DFT results

crystal & case & theory & remark & core-level Y 3d5/2 binding energy (from the vacuum level, calibrated to one measured line) [eV] \\
\hline
hydroxylated bixbyite Y2O3(111), with 3.1 bridging OH per nm² & surface Y atom (bonded to 5 O; 1.2 Å below the surface's top heavy atom; one of 3 alike) & PBEsol ΔSCF on r2SCAN+rVV10 geometries & its lab check passed, but had no case like this; its calibration, in a metal, may not carry over; less sure for a transition metal in a compound & 159.95 \\